PBE+U run on Mn4Ti2O9F2 in C2/m finished: total magnetic moment per atom = 0.94 Bohr magnetons per atom